First-principles data

[DFT-PBEsol] Y3NbO7 (Pnma, orthorhombic) (remark: doubtful): average electron effective mass = 2.23 m0
[DFT-r2SCAN] ordered In0.25Ga0.5Al0.25As (I-4, tetragonal): average electron effective mass = 0.07 m0
[r2SCAN+D3(BJ)] MgSbSe3 (R-3): average electron effective mass = 0.51 m0
[HSE12s] MgCu2SiS2Se2 (C2, monoclinic): average electron effective mass = 0.23 m0
[DFT-PBEsol] SiO2 (P6222), -0.8% uniaxial strain along [0001]: average electron effective mass = 0.53 m0; vs experiment: SiO2 (amorphous): electron mass = 0.5 m_e (film, tunnelling effective mass, thermally grown thin oxide, Fowler-Nordheim tunnelling)
[r2SCAN+D3(BJ)] ordered In0.25Al0.75Te (P63mc, hexagonal): average electron effective mass = 0.38 m0
[DFT-HSE06] ilmenite-type ZnSiO3 (R-3, rhombohedral), +3.6% strain along [0001], no Poisson relaxation: average electron effective mass = 0.36 m0
[HSE06+D3] ICl3 (P-1): average electron effective mass = 0.71 m0
[DFT-PBEsol] Rb2TiWN4 (I-4, tetragonal), ε_biax = -1% in the (001) plane: average electron effective mass = 0.58 m0
[DFT-HSE06] GaBr2 (C2/m, monoclinic), external pressure of 3 GPa: average electron effective mass = 0.33 m0
[DFT (LDA)] CsKPdSi2 (P3m1, trigonal), lattice parameters set to CsRbPdSi2 values: average electron effective mass = 0.33 m0
[rVV10] C2N2S3 (Pnma, orthorhombic) (remark: doubtful: it relaxed to a cell whose proportions differ from the given one's by over 8%): average electron effective mass = 0.78 m0